{"formula": "InAs", "sg": "F-43m", "case": "Lomer edge dislocation, Burgers vector 1/2⟨110⟩, line along ⟨110⟩, glide plane (001), core structure: 5/7 ring, dipole array with cores 21 Å apart", "xc": "LAK on r2SCAN geometries", "remark": "not checked against measurements; the cell has little or no gap, so it may not be converged; the crystal between the cell's cores is strongly sheared", "total dislocation energy per unit length, core plus elastic, averaged over the As and In cores [eV/Å]": 0.874}
{"formula": "BAs", "sg": "F-43m", "case": "Frank partial of vacancy type, Burgers vector 1/3⟨111⟩, line along ⟨110⟩, fault plane (111), lowest core structure found, dipole array with cores 14 Å apart", "xc": "HSE06 on r2SCAN geometries", "remark": "not checked against measurements; a split core, whose energy depends on the cell", "total energy per unit length of dislocation line, E_core + E_el + E_SF, As/B core average [eV/Å]": 1.582}